DFT-r2SCAN gives the Si_Hf–Ti_Hf complex in ferroelectric orthorhombic hafnium(IV) oxide (charge 0, C1 symmetry) a mean distance from Si to 3 O neighbours (for the defect's Si) of 1.740 Å and a net spin moment of 0 μB. r2SCAN+rVV10 on rev-vdW-DF2 geometries gives an ordered monolayer of the carboxylic acid C7H5F9O2 (R-COOH → RCOO* + H*, R = 1H,1H,2H,2H-perfluorohexyl, H* on a surface anion) on uncoated AlN(10-10) substrate (2.16 molecules per nm², 1 per cell) (remark: this kind of calculation missed its lab check; such changes were mostly too negative) a change in work function on coating (the step in the vacuum level, with no band bending) of -0.21 eV. r2SCAN+rVV10 on rev-vdW-DF2 geometries predicts that an ordered monolayer of the sulfonic acid C8H18O3S (R-SO3H → RSO3* + ½ H2, R = octyl) on (111) face of bare nickel (3.21 molecules per nm², 1 per cell) (remark: this kind of calculation missed its lab check; such changes were mostly too negative) has a change in work function on coating of 0.22 eV. ωB97M-V/SMD//B3LYP-D4 gives silicon–hydrogen bond cleavage by the NH2O⁻ ion in water for silicon modeled as a Si(SiH3)2(OH)-H cluster (3 further explicit waters, etchant at 1 mol/L, associative path) (remark: this method missed its lab check) a Gibbs energy barrier at 25 °C (largest rise from the reactants or any minimum reached first) of 53.9 kJ/mol, a log10 of the Eyring rate per bond in s⁻¹ (25 °C, 1 mol/L of etchant) of 3.3 and a log10 of the second-order Eyring rate constant per bond in L mol⁻¹ s⁻¹ (25 °C, dilute limit) of 6.8. ωB97M-V/C-PCM//B3LYP-D4 predicts that the aqueous cleavage of the Si-H bond of Si(GeH3)3-H (a cluster model of SiGe) by HF2⁻ with NH4⁺ (3 further explicit waters, etchant at 1 mol/L, its parts already together, associative path) (remark: this method missed its lab check) has a Gibbs energy barrier at 25 °C (largest rise from the reactants or any minimum reached first) of 95.0 kJ/mol and a log10 of the Eyring rate per bond in s⁻¹ (25 °C, 1 mol/L of preassociated etchant) of -3.9. vdW-DF2 predicts that ZnEt2 adsorbed on bare Re(0001) (coverage 0.95 per nm², reacted: split into ZnC2H5 (on Re) and C2H5 (on Re), 1 Zn-C bond opened) has a shortest bond from adsorbate Zn to surface Re of 2.81 Å. ωB97M-V/C-PCM//B3LYP-D4 predicts that the aqueous-phase Si-Si bond-breaking reaction of HF2⁻ with SiH2-SiH2 in cyclic SiH2(SiH2)5 (a model compound for amorphous Si) (3 further explicit waters, etchant at 1 mol/L, associative path) (remark: this method missed its lab check) has a Gibbs energy of the reactant complex relative to the separated reactants (25 °C) of 37.5 kJ/mol, a Gibbs energy of the first transition state relative to the separated reactants (Si-F forms and 2 H transfers, 25 °C) of 72.6 kJ/mol, a Gibbs energy of the first intermediate relative to the separated reactants (adduct, 25 °C) of 59.8 kJ/mol, a Gibbs energy of the second intermediate relative to the separated reactants (with the bond broken and a new group on the center, 25 °C) of 89.2 kJ/mol, a Gibbs energy of the third transition state relative to the separated reactants (2 H transfers, 25 °C) of 107.2 kJ/mol and a Gibbs energy of the product complex relative to the separated reactants (25 °C) of -55.7 kJ/mol. HSE06 on r2SCAN geometries gives a Ga atom (bonded to 5 O; 3.66 Å from the defect) at an O vacancy holding two H (charge 0; as two H on metals; the missing O was bonded to 3 Ga; nearest metals Ga at 1.9 Å, Ga at 1.9 Å, Ga at 2.1 Å, Ga at 3.1 Å and Ga at 3.6 Å) in In-Ga-O in the amorphous phase (In:Ga at. ratio 1:5) (remark: such values missed their lab check; a learned potential made the glass) a quadrupole coupling C_Q of ⁷¹Ga of -24.3 MHz. ωB97M-V/SMD//B3LYP-D4 predicts that Si–O bond cleavage by H3PO4 in the low-k organosilicate cluster model Si(CH3)(OH)2-OSiH3 in aqueous solution (6 further explicit waters, etchant at 1 mol/L, associative path) (remark: this method missed its lab check; a structure keeps a stray imaginary mode) has an electronic energy of the intermediate relative to the separated reactants (adduct) of -5.8 kJ/mol. ωB97M-V//ωB97X-D3(BJ) gives gaseous MoF5(NiPr2) (name: (diisopropylamido)pentafluoromolybdenum) a Mo 4d share of the extra electron's orbital in the relaxed anion of 68 %, a F 2p share of the extra electron's orbital in the relaxed anion of 23 %, a share of the extra electron's orbital in the relaxed anion that lies outside the free atoms' occupied shells of 6 % and a root-mean-square radius of the extra electron's orbital in the relaxed anion of 1.4 Å. r2SCAN ΔSCF on r2SCAN+rVV10 geometries predicts that a Ta atom (in C6H18N3Ta; bonded to 3 N, and to 2 O of the surface) of the adsorbed product of the step O-H* + O-Ta(NMe2)4* → (O)2Ta(NMe2)3* + HNMe2 (earlier: Ta(NMe2)5 binds at O-H and loses NMe2 as HNMe2) on Ta2O5 (amorphous, 4.7 surface OH per nm²) (coverage 0.79 per nm²) (remark: its lab check passed, but had no case like this; one small patch, and a learned potential made the glass; the surface is metastable, as it has a lower form; the product may have lower forms; less sure for a transition metal in a compound) has a core-level Ta 4f7/2 binding-energy shift (relative to the substrate's own line) of -0.80 eV, an initial-state part of the Ta 4f7/2 shift (relative to the substrate's own line) of -0.76 eV and a final-state (screening) part of the Ta 4f7/2 shift (relative to the substrate's own line) of -0.04 eV. RPBE ΔSCF on r2SCAN+rVV10 geometries gives a C atom (bonded to H, 2 C and Hf; one of 10 alike) of intact adsorbed HfCp2Cl2 on Mo(110), with half a layer of O in threefold hollows (2×1) (coverage 0.89 per nm²) (remark: not checked against measurements; the hole is probably overscreened in this small cell) a core-level C 1s binding-energy shift (relative to C bonded to H, 2 C and Hf in gaseous HfCp2Cl2, after adding the adsorbate-free surface's work function) of -0.33 eV.